Computed values

At the r2SCAN level, V₃Na₂O₈ (space group P4bm) shows a magnetic moment of 0.08 μB per atom.
At the WC level, Ni₂CdO₄ (space group Fd3̄m) (moments aligned ferromagnetically) shows a magnetic moment of 0.28 μB per atom.